Calculated properties

Q: What does PBEsol give for Au3SbSe4 (space group I-42m)?
A: The lowest optical-branch frequency at the BZ center (negative for an imaginary mode) is 16.04 cm⁻¹.

Task: estimate the HSE06 result for rock-salt CdS (space group Fm-3m) (+1.5% uniaxial strain along [001]).
Answer: lowest optical-branch frequency at the BZ center (negative for an imaginary mode) 89.71 cm⁻¹

Q: What does PBEsol give for BaLa2SnO6 (space group R3)?
A: The lowest optical-branch frequency at the BZ center (negative for an imaginary mode) is 82.41 cm⁻¹, the mean high-frequency relative permittivity is 4.409, the n_avg (long-wavelength limit, mean over directions) is 2.100 and the extraordinary minus ordinary refractive index is -0.074.

Task: estimate the HSE06 result for SrIrCuZn (space group R3m).
Answer: lowest optical-branch frequency at the BZ center (negative for an imaginary mode) 65.82 cm⁻¹